Simulation summary

Formula; Symmetry; Case; Theory; Remark; Result
Au1 Ba2 F2 Te2; P-4m2, tetragonal; Br atom occupying a Te lattice site (Br(Te)), 1 in 8; GGA-PBEsol; -; density of states within about 0.4 eV of the Fermi level 0.368 states/eV per atom
Zr5Si4; P63/mcm; -; r²SCAN+D3(BJ)-ATM; -; density of states within about 0.4 eV of the Fermi level 0.475 states/eV per atom
TaPtSi; F-43m; -; SCAN; -; calculated band gap 0.00 eV
rubidium magnesium iodide Rb2MgI4; I4/mmm, tetragonal; -; PET-OMAD-S (machine-learned potential); -; volume 42.4 Å³/atom
intermetallic Mg4PdZn2(0001) slab; R-3m, rhombohedral; 21.6 Å film; HSE; -; work function 3.35 eV
rubidium sodium rhodium chloride Rb2NaRhCl6; P-3m1, trigonal; (10-10) facet, 18.0 Å film; LDA; -; electron affinity 3.69 eV
lead tin oxide PbSnO3; C2/m, monoclinic; (100) facet, 6.3 Å film; GGA-PBEsol; -; surface energy 0.30 J/m2
RhTe6Cl3; R-3c; Br substituting for Cl, 1 in 12; r²SCAN+D3(BJ); -; "lattice constant a 14.44 Å; lattice constant c 9.713 Å; mean distance from the doped site to its 2 nearest neighbours 2.921 Å; change in volume per atom 0.537 %"
Al5As3Sb2; Cm; -; MS0; doubtful: it includes the strain energy of another functional's geometry; formation energy -0.46 eV/atom
Ba2AlGa3Se8; Pm; -; r²SCAN; -; volume 29.4 Å³/atom
intermetallic NbPt2(100) slab; Immm, orthorhombic; 7.0 Å film; HSE03+SOC; -; density of states within about 0.2 eV of the Fermi level 0.693 states/eV per atom
Al1 As2 In6 Sb5; Cm, monoclinic; neutral Sb-on-In antisite (Sb(In)) (site 5 of 6), 42-atom cell; r²SCAN+D3(BJ); doubtful; "net spin moment of the cell 0.222 μB; largest spin moment on one atom 0.035 μB"
titanium nitride Ti2N; P-3m1, trigonal; -; OFR2; -; density of states within about 0.4 eV of the Fermi level 0.788 states/eV per atom
cesium silver fluoride CsAgF3; C2/m, monoclinic; Ni atom occupying an Ag lattice site (Ni(Ag)), 1 in 6; r²SCAN; -; density of states within about 0.4 eV of the Fermi level 0.236 states/eV per atom
LaNiGa3; I-4m2; (100) surface, 8.4 Å film; GGA-PBEsol; -; work function 3.90 eV
intermetallic Pt2AlIn2; Cm, monoclinic; -; PET-OMat-S (machine-learned potential); -; energy of mixing from Pt2In3 and Pt2Al3 in the P-3m1 structure 84.57 meV/atom